Simulation summary

## TlCu₃SeS in #12
r2SCAN+SOC results
remark: doubtful: it includes the strain energy of another functional's geometry
ΔE_mix vs. C2/m TlCu₃Se₂ and C2/m TlCu₃S₂: 5.242 meV atom⁻¹